Simulation summary

| crystal | symmetry | method | remark | result |
|---|---|---|---|---|
| SrLaPd2As2 | P-3m1 | DFT (PBEsol) | - | atomic volume 22.4 Å^3/atom |
| YAgGe2S4 | P2/m | DFT (PBEsol) | doubtful: the gap is so narrow that the bands may be inverted | electron effective mass 0.60 m_e |
| MgBe4S2Se3 | Imm2 | r2SCAN+D4 | doubtful | orientationally averaged effective hole mass (harmonic average) 0.651 m_e |
| MoNiGa | I4mm | DFT (r2SCAN) | - | basal-plane ρλ 8.603 10⁻¹⁶ Ω m²; ρλ product along [001] 12.71 10⁻¹⁶ Ω m² |